{"compound": "nickel monosilicide", "space_group": "Pnma", "system": "Pd_Si defect", "method": "PBEsol + defect scattering theory", "remark": "not checked against measurements", "direction-averaged residual resistivity per atomic percent in the dilute limit [μΩ cm per at.%]": 11.9}
{"compound": "amorphous Al2O3 with 7.2 OH per nm²", "system": "O atom (bonded to C, and to Al of the surface) of intact adsorbed CoCp(CO)2, coverage 0.90 per nm²", "method": "HSE06 ΔSCF on r2SCAN+rVV10 geometries", "remark": "not checked against measurements; one small patch, and a learned potential made the glass; the surface is metastable, as it has a lower form", "core-level O 1s binding-energy shift (relative to O bonded to C in gaseous CoCp(CO)2) [eV]": 0.15}
{"compound": "Al(dmap)(CH3)2 adsorbed on Al/Ni-terminated NiAl(110)", "system": "dmap: 1-dimethylamino-2-propoxide", "method": "detailed balance with unit sticking on optB88-vdW//rev-vdW-DF2", "remark": "the same calculation in rev-vdW-DF2 missed its lab check on binding energies", "log10(k_des/s⁻¹) at 200 °C": 2.4, "log10(k_des/s⁻¹) at 300 °C": 5.1, "log10(k_des/s⁻¹) at 400 °C": 7.0}
{"compound": "gaseous Zn(dmae)", "system": "name: (2-dimethylaminoethoxo)zinc", "method": "ωB97X-D3(BJ)", "Zn partial atomic charge (Hirshfeld) [e]": 0.23, "Hirshfeld charge on the 2-dimethylaminoethoxo ligand [e]": -0.23, "Hirshfeld spin density on Zn": 0.84, "Hirshfeld spin population on the 2-dimethylaminoethoxo ligand": 0.16}
{"compound": "CH3-terminated amorphous SiO2 (4.1 Si-CH3 nm⁻²)", "system": "F atom (bonded to Si of the surface) of reacted NF3 (split into CH3F2N (with CH3 from the slab, with no bond to the surface) and F (on Si)), coverage = 0.69/nm2", "method": "r2SCAN+rVV10", "remark": "one small patch, and a learned potential made the glass; other products may be lower", "interatomic distance of the F-Si bond (adsorbate to substrate) [Å]": 1.59, "vertical distance above the highest heavy atom of the adsorbate-free surface [Å]": -0.5}
{"compound": "Ga2Se3 monolayer in the α-In2Se3 structural family", "system": "in a form with sixfold metals and the middle anion centred (AbCaB), on its own relaxed lattice", "method": "PBEsol", "remark": "not checked against measurements", "E − E_polar [meV per 5-atom cell]": 301.55}
{"compound": "NiI2* ⟶ NiI* + I* at the Ni-terminated (100) facet of δ-phase Ni2Si (lattice constants b < a < c)", "method": "r2SCAN+rVV10//rev-vdW-DF2", "remark": "this method puts whole depositions too far uphill", "reaction energy with each species adsorbed separately [eV]": -0.35}
{"compound": "gaseous TaF3(OH)", "system": "name: trifluoro(hydroxo)tantalum", "method": "ωB97M-V without VV10//ωB97X-D3(BJ)", "μ_tot [D]": 2.87}
{"compound": "neutral Y atom interacting with a neutral Cd atom in vacuum", "system": "unrestricted formalism, lowest electronic state obtained", "method": "scalar-relativistic MP2", "remark": "unlike r2SCAN's", "Nα − Nβ at R = 0.8 Å": 1, "Nα − Nβ at R = 0.9 Å": 1, "Nα − Nβ at R = 1 Å": 1, "Nα − Nβ at R = 2.6 Å": 1}
{"compound": "gas-phase silylation reaction In(CH3)3 + SiH4 → In(SiH3)(CH3)2 + CH4", "method": "transition-state theory with Eckart tunneling on ωB97M-V//ωB97X-D3(BJ)", "remark": "not checked against measurements", "log10(k∞/k_coll) at 100 °C": -25.0, "log10(k∞/k_coll) at 200 °C": -20.7, "log10(k∞/k_coll) at 300 °C": -17.8, "log10(k∞/k_coll) at 400 °C": -15.7}
{"compound": "free-standing ZrO2 slab (parent phase: monoclinic P21/c, orientation: (-111), cation layers: 2)", "system": "H2O adsorbed on both faces, 4 per 44 Å² on each", "method": "r2SCAN+rVV10", "remark": "not checked against measurements", "mean cation q_Bader (cation layer 1 from the surface, two-face average) [e]": 2.68}
{"compound": "clean (110) face of GaAs", "system": "reaction Zn (adatom) + Ga (top layer) → Zn (top layer) + Ga (adatom) (an adatom's exchange into the top layer), surface cell area 1.35 nm²", "method": "rev-vdW-DF2//r2SCAN+rVV10", "remark": "not checked against measurements", "reaction energy [eV]": 0.08}
{"compound": "gas-phase dissociative electron attachment e⁻ + GaMe2(NEtMe) → GaMe2 + NEtMe⁻", "method": "r2SCAN-D4//ωB97X-D3(BJ)", "remark": "not checked against measurements", "thermochemical threshold Eth(0 K) [eV]": 2.65}
{"compound": "substitutional S on Sc sites at the Al3Sc(111)/TaN(0001) interface (WC-type TaN, Ta-terminated)", "system": "Γ = 1/0.87 atoms/nm², 1:4 interface supercell, twisted by 0°, TaN lattice strained -1.6% and -1.6%", "method": "r2SCAN", "remark": "not checked against measurements; an idealized interface, with no sites tried inside the TaN; the host has moments that may be an artifact; the conductor would break within itself first", "energy of segregation to the TaN free surface created by fracture, from a substitutional site in bulk Al3Sc (negative if exothermic) [eV]": -4.03}
{"compound": "gas-phase reaction HfI4 + Si(CH3)(OSiH3)3 → Hf(CH3)I3 + SiI(OSiH3)3", "system": "second reactant: a molecular model of a methyl; surface modeled: a low-k organosilicate", "method": "ωB97X-D3(BJ)", "ΔrS(298 K, 1 bar) [J/(mol K)]": 35.4, "change in zero-point energy on reaction [kJ mol⁻¹]": -6.9}
{"compound": "electron-impact ion-pair formation from gas-phase RuOF3 giving RuOF2⁺ and F⁻", "method": "PBE0-D3(BJ)//ωB97X-D3(BJ)", "remark": "not checked against measurements; a ground state's spin is unsure", "thermochemical threshold Eth(0 K) [eV]": 10.35}